Calculated properties

Formula; Space group; System; Theory; Remark; Result
Mg2GeSe4; Fd-3m, cubic; -0.75% (001) biaxial strain; mBEEF; -; "ΔE vs. the undeformed cell 0.674 meV per atom; average of the two in-plane principal stresses (tension taken as positive) -0.667 GPa"
tin disulfide; -; nanosheet, in-plane strain: +2.4%, biaxial; PET-OMAD-S (machine-learned potential); -; "ΔE vs. the undeformed cell 11.40 meV per atom; mean normal membrane stress (tension positive) 1.891 N/m"
GaAl5P4As2; Cm, monoclinic; -2% (001) biaxial strain; GFN1-xTB (tight binding); -; "ΔE vs. the undeformed cell 6.696 meV per atom; average of the two in-plane principal stresses (tension taken as positive) -2.564 GPa"
ordered Cs0.5K0.5IO3; Pm, monoclinic; -0.75% (001) biaxial strain; MACE-MPA-0+D3(BJ) (machine-learned potential); -; "ΔE vs. the undeformed cell 0.432 meV per atom; average of the two in-plane principal stresses (tension taken as positive) -0.490 GPa"
Nb5Te4; I4/m; +3% uniaxial strain along [001], other dimensions held; PET-OMat-S (machine-learned potential); -; "ΔE vs. the undeformed cell 3.613 meV per atom; stress along the uniaxial loading direction (positive for tension) 1.639 GPa"
TiCo7; P-6m2, hexagonal; +1.5% (0001) biaxial strain; MEAM (force field); -; "ΔE vs. the undeformed cell 5.499 meV per atom; average of the two in-plane principal stresses (tension taken as positive) 4.995 GPa"
Hf2PdN; Cmcm, orthorhombic; +3% uniaxial deformation along [100], cell otherwise fixed; MACE-MPA-0 (machine-learned potential); -; "ΔE vs. the undeformed cell 11.01 meV per atom; stress along the uniaxial loading direction (positive for tension) 7.626 GPa"
In4C3; R-3m, rhombohedral; uniaxial strain ε = +3% along [11-20]; PET-MAD-S 1.6 (machine-learned potential); -; "ΔE vs. the undeformed cell 7.193 meV per atom; stress along the uniaxial loading direction (positive for tension) 4.464 GPa"
Sb4Te3; R-3m, rhombohedral; uniaxial strain ε = +2.4% along [0001]; SCAN+rVV10; -; "ΔE vs. the undeformed cell 1.579 meV per atom; stress along the uniaxial loading direction (positive for tension) 0.615 GPa"
AlGa4NP4; R3m, rhombohedral; -4.5% (0001) biaxial strain; DFT (PBEsol); -; "ΔE vs. the undeformed cell 52.03 meV per atom; average of the two in-plane principal stresses (tension taken as positive) -10.81 GPa"
Hf2Zr3N4; P-3m1, trigonal; -1.5% (0001) biaxial strain; DFT (PBEsol); -; "ΔE vs. the undeformed cell 8.308 meV per atom; average of the two in-plane principal stresses (tension taken as positive) -6.968 GPa"
CaAuSb; P63mc, hexagonal; +0.8% (10-10) biaxial strain; DFT (PBEsol); -; "ΔE vs. the undeformed cell 0.838 meV per atom; average of the two in-plane principal stresses (tension taken as positive) 0.722 GPa"
Ta2Nb2MoP5; P-6m2, hexagonal; uniaxial strain ε = -0.75% along [11-20]; PET-OMat-S (machine-learned potential); -; "ΔE vs. the undeformed cell 0.505 meV per atom; stress along the uniaxial loading direction (positive for tension) -1.523 GPa"
La3Ni2Sn7; Cmmm, orthorhombic; uniaxial strain ε = -0.8% along [010]; DFT (PBEsol); doubtful; ΔE vs. the undeformed cell 0.620 meV per atom
stannite Cu2HgSnS4; -; uniaxial strain ε = -4.5% along [100]; GAM; -; "ΔE vs. the undeformed cell 5.836 meV per atom; stress along the uniaxial loading direction (positive for tension) -1.707 GPa"
TiMo2TaSi4; Pmm2, orthorhombic; +2.4% (100) biaxial strain; DFT (PBEsol); doubtful; ΔE vs. the undeformed cell 13.96 meV per atom
GeSbTe3; P21/m, monoclinic; +1.5% [010]/[100] shear strain; rev-vdW-DF2; -; "ΔE vs. the undeformed cell 0.210 meV per atom; shear stress τ 0.157 GPa"
InSe; -; sheet, +1.6% uniaxial strain along a shortest lattice vector, other dimensions held; PBEsol+D3(BJ); -; "ΔE vs. the undeformed cell 1.104 meV per atom; 2D uniaxial stress σ (positive in tension) 0.885 N/m"
C10H8N6; P21/c, monoclinic; +3.38% [100]/[010] shear strain; r2SCAN+D4; -; "ΔE vs. the undeformed cell 0.260 meV per atom; shear stress τ 0.245 GPa"
Be2Zn3S5; R3m, rhombohedral; uniaxial strain ε = +1.2% along [0001]; DFT (r2SCAN); -; "ΔE vs. the undeformed cell 1.192 meV per atom; stress along the uniaxial loading direction (positive for tension) 1.875 GPa"
rock salt gallium nitride; -; -1.5% (110) biaxial strain; GFN1-xTB (tight binding); -; "ΔE vs. the undeformed cell 3.615 meV per atom; average of the two in-plane principal stresses (tension taken as positive) -3.601 GPa"
GaBP2; P3m1, trigonal; +1.6% (11-20) biaxial strain; DFT (LDA); -; "ΔE vs. the undeformed cell 6.625 meV per atom; average of the two in-plane principal stresses (tension taken as positive) 4.326 GPa"
HfN; P-62m; +3% biaxial strain in the (0001) plane; DFT (r2SCAN); -; "ΔE vs. the undeformed cell 34.44 meV per atom; average of the two in-plane principal stresses (tension taken as positive) 14.05 GPa"
lanthanum arsenate; I41/amd, tetragonal; -3% (001) biaxial strain; DFT (PBEsol); doubtful: two programs disagree under PBEsol; ΔE vs. the undeformed cell 17.17 meV per atom